We ran r2SCAN+rVV10 on trigonal MoS2Se4Sn2 [P3m1, no. 156] (under 6 GPa) and found that its relative change in volume ΔV/V_0 is -10.97 %. When PdCu [R-3m] (at 6 GPa) is calculated with DFT (r2SCAN), the relative change in volume ΔV/V_0 is -3.141 %. When YLu5Ru4Ni2 [I4/mmm] (at 4.5 GPa) is calculated with DFT (r2SCAN), the relative change in volume ΔV/V_0 is -3.422 %. When Cr5B3 [I4/mcm] (at 6 GPa) is calculated with DFT (r2SCAN), the relative change in volume ΔV/V_0 is -1.844 %. We ran hybrid DFT (HSE06) on trigonal Li2SeTa2Te3 [P3m1, no. 156] (under 2 GPa) and found that its relative change in volume ΔV/V_0 is -3.017 %. When chalcopyrite AgAlS2 [I-42d] (at 2 GPa) is calculated with hybrid DFT (HSE06), the relative change in volume ΔV/V_0 is -2.828 %. When C14H24Si2 [C2/m] (at 2 GPa) is calculated with HSE06+D3 (remark: doubtful: two programs disagree under rVV10), the relative change in volume ΔV/V_0 is -12.37 %. We ran DFT (r2SCAN) on AuAgIn2 [P3m1] (at 4 GPa) and found that its relative change in volume ΔV/V_0 is -7.081 %. When CsRbNaAs [P63mc] (at 4 GPa) is calculated with hybrid DFT (HSE06), the relative change in volume ΔV/V_0 is -18.96 %. When MnH2 [I4/mmm] (at 15 GPa) is calculated with DFT (PBEsol) (remark: not the ground state), the relative change in volume ΔV/V_0 is -13.09 %. We ran DFT (r2SCAN) on tetragonal Ba2CuF2O2 [I4/mmm, no. 139] (under 4 GPa) and found that its relative change in volume ΔV/V_0 is -4.033 %. When trigonal Al2CoCuNi [P3m1, no. 156] (under 6 GPa) is calculated with DFT (r2SCAN), the relative change in volume ΔV/V_0 is -3.617 %. When rhombohedral Bi2O6SrTi [R3, no. 146] (under 12 GPa) is calculated with hybrid DFT (HSE06), the relative change in volume ΔV/V_0 is -11.91 %. We ran DFT (r2SCAN) on trigonal CGe [P3m1, no. 156] (under 10 GPa) and found that its relative change in volume ΔV/V_0 is -4.698 %. We ran DFT (r2SCAN) on tetragonal BiLa [P4/mmm, no. 123] (under 6 GPa) and found that its relative change in volume ΔV/V_0 is -8.651 %. When BaBe2ZnB2O6F2 [P-3] (at 4 GPa) is calculated with hybrid DFT (HSE06), the relative change in volume ΔV/V_0 is -4.162 %.